Computed values

At the PBEsol level, the band of the antisymmetric C-H stretch of CH2 bonded to C and Si (mixed with the antisymmetric C-H stretch of CH3 bonded to C; one mode per cell) at the reacting site after the step O-H* + Si(nPr)Cl3 → O-Si(nPr)Cl2* + HCl on hydroxylated α-Al2O3(0001) surface with 15.3 bridging OH groups per nm² (cell covering 1.4 square nanometres) (remark: such values missed their lab check in r2SCAN+rVV10; the product may have lower forms) shows a harmonic normal-mode frequency of 3015 cm-1.

At the optB86b-vdW on r²SCAN geometries level, vacancy-assisted Sn migration in tetragonal Ti2CN in I4_1/amd (ordered compound, not a random alloy, X_Ti–V_Ti pair (X = migrating atom)) (remark: the same calculation in r2SCAN missed its lab check; diffusion in real samples may be far faster) shows an activation energy for diffusion including the vacancy formation energy relative to bulk titanium of 9.84 eV.